{"compound": "Li2MnFe(BO3)2", "space_group": "Cc", "method": "r²SCAN+U", "electron DOS mass mde [m0]": 0.74, "conduction-band effective DOS at 300 K [cm⁻³]": 1.6e+19, "energy of the next same-spin conduction band above the lowest conduction band [eV]": 0.18, "hole effective mass mp* [m0]": 26, "m*_DOS,h [m0]": 16, "valence band effective density of states Nv at 300 K [cm⁻³]": 1.6e+21}
{"compound": "Na6VBr8", "space_group": "Fm-3m", "method": "r²SCAN+U+rVV10", "electron DOS mass mde [m0]": 2.0, "conduction-band effective DOS at 300 K [cm⁻³]": 7.2e+19, "energy of the next same-spin conduction band above the lowest conduction band [eV]": 0.22, "exchange splitting between the conduction band minima of the two spin channels [eV]": 0.47, "hole effective mass mp* [m0]": 19, "m*_DOS,h [m0]": 16}
{"compound": "ferroelectric NaNO2", "method": "r²SCAN", "electron DOS mass mde [m0]": 5.1, "conduction-band effective DOS at 300 K [cm⁻³]": 2.9e+20, "hole effective mass mp* [m0]": 11, "m*_DOS,h [m0]": 29, "valence band effective density of states Nv at 300 K [cm⁻³]": 3.9e+21, "energy separation ΔE to the next valence band [eV]": 0.83}
{"compound": "CaSn(OH)2Br2", "space_group": "P3m1", "method": "r²SCAN", "electron DOS mass mde [m0]": 0.47, "conduction-band effective DOS at 300 K [cm⁻³]": 8.1e+18, "E_CB2 − E_CB1 [eV]": 2.16, "hole effective mass mp* [m0]": 1.8, "m*_DOS,h [m0]": 4.0, "valence band effective density of states Nv at 300 K [cm⁻³]": 2e+20}
{"compound": "Na3Cd2PaS6 (sodium cadmium protactinium sulfide)", "space_group": "C2/m", "method": "r²SCAN", "electron DOS mass mde [m0]": 31, "conduction-band effective DOS at 300 K [cm⁻³]": 4.4e+21, "E_CB2 − E_CB1 [eV]": 0.16, "hole effective mass mp* [m0]": 1.3, "m*_DOS,h [m0]": 3.2, "valence band effective density of states Nv at 300 K [cm⁻³]": 1.4e+20}
{"compound": "Li4FeH6 (lithium iron hydride)", "space_group": "R-3c", "method": "r²SCAN", "electron DOS mass mde [m0]": 2.4, "conduction-band effective DOS at 300 K [cm⁻³]": 9.4e+19, "E_CB2 − E_CB1 [eV]": 0.00, "hole effective mass mp* [m0]": 13, "m*_DOS,h [m0]": 18, "valence band effective density of states Nv at 300 K [cm⁻³]": 1.9e+21}
{"compound": "Cs2SiH5F", "space_group": "I4mm", "method": "r²SCAN", "electron DOS mass mde [m0]": 0.56, "conduction-band effective DOS at 300 K [cm⁻³]": 1.1e+19, "E_CB2 − E_CB1 [eV]": 2.29, "hole effective mass mp* [m0]": 2.9, "m*_DOS,h [m0]": 2.6, "valence band effective density of states Nv at 300 K [cm⁻³]": 1e+20}
{"compound": "Na2LiSrBr5 (sodium lithium strontium bromide)", "space_group": "Cmc21", "method": "r²SCAN+rVV10", "electron DOS mass mde [m0]": 0.37, "conduction-band effective DOS at 300 K [cm⁻³]": 5.6e+18, "E_CB2 − E_CB1 [eV]": 0.60, "hole effective mass mp* [m0]": 2.5, "m*_DOS,h [m0]": 2.3, "valence band effective density of states Nv at 300 K [cm⁻³]": 8.8e+19}
{"compound": "SrHfN2 (strontium hafnium nitride)", "space_group": "P4/nmm", "method": "r²SCAN", "electron DOS mass mde [m0]": 1.0, "conduction-band effective DOS at 300 K [cm⁻³]": 2.7e+19, "E_CB2 − E_CB1 [eV]": 0.70, "hole effective mass mp* [m0]": 0.70, "m*_DOS,h [m0]": 2.1, "valence band effective density of states Nv at 300 K [cm⁻³]": 7.8e+19}
{"compound": "NaBiMoO4(SO4)", "space_group": "I-4", "method": "r²SCAN", "electron DOS mass mde [m0]": 1.6, "conduction-band effective DOS at 300 K [cm⁻³]": 5e+19, "E_CB2 − E_CB1 [eV]": 0.43, "hole effective mass mp* [m0]": 1.6, "m*_DOS,h [m0]": 3.9, "valence band effective density of states Nv at 300 K [cm⁻³]": 2e+20}
{"compound": "HF", "space_group": "Cmcm", "method": "r²SCAN+rVV10", "electron DOS mass mde [m0]": 0.59, "conduction-band effective DOS at 300 K [cm⁻³]": 1.1e+19, "E_CB2 − E_CB1 [eV]": 3.35, "hole effective mass mp* [m0]": 2.7, "m*_DOS,h [m0]": 7.4, "valence band effective density of states Nv at 300 K [cm⁻³]": 5.1e+20}
{"compound": "LaCuMgFeO6", "space_group": "Pc", "method": "r²SCAN+U", "electron DOS mass mde [m0]": 1.3, "conduction-band effective DOS at 300 K [cm⁻³]": 3.5e+19, "energy of the next same-spin conduction band above the lowest conduction band [eV]": 0.11, "hole effective mass mp* [m0]": 2.5, "m*_DOS,h [m0]": 3.1, "valence band effective density of states Nv at 300 K [cm⁻³]": 1.4e+20}
{"compound": "YTiF7 (yttrium titanium fluoride)", "space_group": "P21/c", "method": "r²SCAN", "electron DOS mass mde [m0]": 22, "conduction-band effective DOS at 300 K [cm⁻³]": 2.5e+21, "E_CB2 − E_CB1 [eV]": 0.00, "hole effective mass mp* [m0]": 23, "m*_DOS,h [m0]": 16, "valence band effective density of states Nv at 300 K [cm⁻³]": 1.6e+21}
{"compound": "fassinaite (Pb2(CO3)(S2O3))", "method": "r²SCAN", "electron DOS mass mde [m0]": 1.6, "conduction-band effective DOS at 300 K [cm⁻³]": 5.3e+19, "E_CB2 − E_CB1 [eV]": 0.00, "hole effective mass mp* [m0]": 0.78, "m*_DOS,h [m0]": 0.85, "valence band effective density of states Nv at 300 K [cm⁻³]": 2e+19}
{"compound": "RbVF4 (rubidium vanadium fluoride)", "space_group": "Cmmm", "method": "r²SCAN+U", "electron DOS mass mde [m0]": 21, "conduction-band effective DOS at 300 K [cm⁻³]": 2.4e+21, "energy of the next same-spin conduction band above the lowest conduction band [eV]": 1.29, "m*_DOS,h [m0]": 31, "valence band effective density of states Nv at 300 K [cm⁻³]": 4.3e+21, "separation of the two highest valence bands in the VBM spin channel [eV]": 0.13}
{"compound": "RbYSeS", "space_group": "P63mc", "method": "r²SCAN+rVV10", "electron DOS mass mde [m0]": 1.4, "conduction-band effective DOS at 300 K [cm⁻³]": 4e+19, "E_CB2 − E_CB1 [eV]": 0.22, "hole effective mass mp* [m0]": 1.0, "m*_DOS,h [m0]": 3.3, "valence band effective density of states Nv at 300 K [cm⁻³]": 1.5e+20}